Calculations on the intermediate in the aqueous cleavage of the Si-O bond of Si(SiH3)3-OH (a cluster model of silicon) by acid hydrolysis with H3O⁺ (3 further explicit waters, etchant at 1 mol/L, associative path; at this point: adduct) with B3LYP-D4/C-PCM yield a Si–O distance to the leaving group of 2.181 Å.

With B3LYP-D4/C-PCM, we obtain for IM3 of F⁻-mediated Si-O bond scission in the SiF3-OSiH3 cluster (SiO2 model) in aqueous solution (2 further explicit waters, etchant at 1 mol/L, associative path; at this point: adduct) a Si–O distance to the leaving group of 1.994 Å.

Calculations on TS1 for Si-O cleavage of Si(OSiH3)F2-OSiH3 (SiO2 cluster model) by aqueous F⁻ (1 further explicit water, etchant at 1 mol/L, associative path; at this point: Si-F forms) with B3LYP-D4/C-PCM yield a Si–O distance to the leaving group of 1.589 Å, a magnitude of the unstable-mode frequency of 54 1/cm, a d(Si–F) of the forming bond of 3.147 Å and an angle between the forming bond and the leaving-group bond of 76 degrees.

Calculations on the fifth transition state in the aqueous cleavage of the Si-O bond of Si(OSiH3)F2-OSiH3 (a cluster model of SiO2) by F⁻ (6 further explicit waters, etchant at 1 mol/L, associative path; at this point: Si-O breaks) with B3LYP-D4/C-PCM yield a Si–O distance to the leaving group of 2.475 Å and a magnitude of the unstable-mode frequency of 64 1/cm.

Calculations on the first TS of the aqueous SiF3-OSiH3 + HF reaction (Si-O bond breaking, cluster model of SiO2) (2 further explicit waters, etchant at 1 mol/L, associative path; at this point: Si-F forms and H transfer) with B3LYP-D4/C-PCM yield a Si–O distance to the leaving group of 1.597 Å, a magnitude of the unstable-mode frequency of 254 1/cm, a d(Si–F) of the forming bond of 2.275 Å and an angle between the forming bond and the leaving-group bond of 82 degrees.

Calculations on Int2 (Si(OH)2F-OSiH3 + HF, Si–O cleavage, SiO2 cluster model, aq.) (4 further explicit waters, etchant at 1 mol/L, associative path; at this point: adduct) with B3LYP-D4/C-PCM yield a Si–O distance to the leaving group of 1.921 Å.

With B3LYP-D4/C-PCM, we obtain for the first transition state in the aqueous cleavage of the Si-O bond of Si-OH at a corner of the cube Si8O12, whose other corners bear H (a cluster model of SiO2) by HF (3 further explicit waters, etchant at 1 mol/L, associative path; at this point: Si-F forms and 2 H transfers) a Si–O distance to the leaving group of 1.659 Å, a magnitude of the unstable-mode frequency of 324 1/cm, a d(Si–F) of the forming bond of 1.904 Å and an angle between the forming bond and the leaving-group bond of 85 degrees.

With B3LYP-D4/C-PCM, we obtain for the second transition state for Si–O bond cleavage in SiF3-OSi(OH)3 (SiO2 cluster model) by H3PO4 in aqueous solution (no further explicit waters, etchant at 1 mol/L, associative path; at this point: H transfer) a Si–O distance to the leaving group of 1.823 Å and a magnitude of the unstable-mode frequency of 709 1/cm.

With B3LYP-D4/C-PCM, we obtain for the second transition state in the aqueous cleavage of the Si-O bond of Si-OH at a bridgehead of the cage Si(OSiH2O)3SiH (a cluster model of SiO2) by H3PO4 (3 further explicit waters, etchant at 1 mol/L, associative path; at this point: H transfer) a Si–O distance to the leaving group of 1.696 Å and a magnitude of the unstable-mode frequency of 493 1/cm.

Calculations on the transition state in the aqueous cleavage of the Si-O bond of Si(CH2Cl)(CH3)2-OSiH3 (a cluster model of a silylated oxide or low-k film) by acid hydrolysis with H3O⁺ (3 further explicit waters, etchant at 1 mol/L, direct path with no adduct; at this point: Si-O forms, Si-O breaks and H transfer) with B3LYP-D4/C-PCM yield a Si–O distance to the leaving group of 1.798 Å, a magnitude of the unstable-mode frequency of 100 1/cm, a d(Si–O) of the forming bond of 2.731 Å and an angle between the forming bond and the leaving-group bond of 175 degrees.

With B3LYP-D4/C-PCM, we obtain for the second transition state in the aqueous cleavage of the Si-O bond of Si(OH)3-OC2H5 (a cluster model of deposited SiO2) by H3PO4 (3 further explicit waters, etchant at 1 mol/L, associative path; at this point: Si-O breaks) a Si–O distance to the leaving group of 2.247 Å and a magnitude of the unstable-mode frequency of 111 1/cm.

With B3LYP-D4/C-PCM, we obtain for the third transition state in the aqueous cleavage of the Si-O bond of Si(NH2)(OH)2-OSiH3 (a cluster model of silicon oxynitride) by HF with HCl (3 further explicit waters, etchant at 1 mol/L, its parts already together, associative path; at this point: Si-O breaks) a Si–O distance to the leaving group of 2.270 Å and a magnitude of the unstable-mode frequency of 156 1/cm.